Calculated properties

Task: estimate the CCSD(T)//ωB97X-D3(BJ) result for the polar dissociation of an isolated VI4 molecule to VI3⁺ and I⁻ by electron impact (remark: not checked against measurements; some of this molecule's thresholds have a large triples correction).
Answer: thermodynamic threshold (T = 0 K) 7.16 eV

Task: estimate the B2GP-PLYP-D3(BJ)//ωB97X-D3(BJ) result for the gas-phase dissociative ionization e⁻ + PCl2(SMe) → PCl2⁺ + SMe + 2 e⁻ (remark: not checked against measurements).
Answer: thermodynamic threshold (T = 0 K) 11.21 eV